{"formula": "Na3CO3F", "sg": "R-3c", "xc": "DFT-r2SCAN", "theoretical bandgap energy [eV]": 5.14}
{"formula": "TaMnO3F", "sg": "Pc", "xc": "a study of an altermagnet's splitting in HSE06 (with r2SCAN+U's k-mesh correction)", "remark": "from a coarse k-mesh", "HSE06-calculated average altermagnetic (AM) splitting of opposite-spin bands [eV]": 0.063}
{"formula": "potassium osmate", "sg": "I4/mmm", "xc": "DFT-PBE", "formation enthalpy [eV atom⁻¹]": -1.36}
{"formula": "rock-salt silver iodide", "xc": "an optimally tuned hybrid (PBE-based)", "tuned fraction of short-range exact exchange [%]": 34.3, "spread of the Wannier function used for tuning [Å²]": 2.62}